monoclinic K3Sc3SeS2Te3 (space group No. 8) / GGA-PBEsol / hole conductivity effective mass (directional harmonic mean): 0.313 m_0 / isotropic shear modulus μ (Hill approximation): 25.04 GPa / Young's modulus E in the Hill approximation: 62.25 GPa / highest Γ-point phonon frequency of the simulation cell: 280.4 cm^-1 / mixing enthalpy with respect to R3m KScSeTe and R3m KScSTe: 0.841 meV/atom / ν (Hill average): 0.243